Simulation summary

## K2VSe2S (P-1)
r2SCAN+rVV10 results
mean electron effective mass: 2.90 m_e

## Sc2Cu2In (P4/mbm)
DFT (r2SCAN) results
resistivity times mean free path along worst axis: 22.4 ×10⁻¹⁶ Ω m²

## Hf2Au (I4/mmm)
DFT (r2SCAN) results
electrons per atom (filled shells, Hf 5d): 3.1
band centre from the Fermi level (filled shells, Hf 5d): -1.93 eV
electrons per atom (filled shells, Au 5d): 9.5
band centre from the Fermi level (filled shells, Au 5d): -5.36 eV

## ScZr2Ni4Ge2Si2 (Immm)
DFT (r2SCAN) results
bulk modulus: 161 GPa

## Ca2Ag2Al (C2/m)
DFT (r2SCAN) results
volume: 24.6 Å³/atom

## IrCu3 (P4/nmm)
DFT (r2SCAN) results
resistivity times mean free path along worst axis: 15.1 ×10⁻¹⁶ Ω m²

## Lu3Y13O24 (P1)
DFT (r2SCAN) results
nearest neighbours (Lu–O): 2.21 Å
nearest neighbours (Y–O): 2.23 Å

## C7H10O5 (P2_1)
r2SCAN+rVV10 results
nearest neighbours (H–O): 0.98 Å
nearest neighbours (C–H): 1.09 Å
nearest neighbours (C–O): 1.22 Å